DFT results

[r²SCAN] trigonal Nb2Ru (P-3m1, #164), 99Ru Mössbauer resonance: isomer shift against Ru metal (Ru) = 0.06 mm/s, quadrupole coupling (Ru) = 0.06 mm/s, field gradient Vzz (Ru) = 0.77 ×10²¹ V/m², field gradient's asymmetry (Ru) = 0.00
[r²SCAN] tetragonal Al3Rh2Ru (P4/mmm, #123), 99Ru Mössbauer resonance: isomer shift against Ru metal (Ru) = -0.41 mm/s, quadrupole coupling (Ru) = 0.33 mm/s, field gradient Vzz (Ru) = 4.22 ×10²¹ V/m², field gradient's asymmetry (Ru) = 0.00
[r²SCAN] cubic GaIrRuSc (F-43m, #216), 99Ru Mössbauer resonance: isomer shift against Ru metal (Ru) = -0.55 mm/s, quadrupole coupling (Ru) = 0.00 mm/s
[r²SCAN] Sc4RuRh2 (R-3m), 99Ru Mössbauer spectrum: isomer shift against Ru metal (Ru) = -0.12 mm/s, quadrupole coupling (Ru) = 0.13 mm/s, field gradient Vzz (Ru) = 1.74 ×10²¹ V/m², field gradient's asymmetry (Ru) = 0.00